Simulation summary

ZrHf2S (Cmcm) by r2SCAN meta-GGA -> volume per atom 19.0 Å³ per atom
MnPbTeO6 (P312), F substituting for O, 16.7% F by mBEEF (remark: not the ground state) -> net μ_spin per cell 4 Bohr magnetons, largest atomic spin magnetic moment 3.710 Bohr magnetons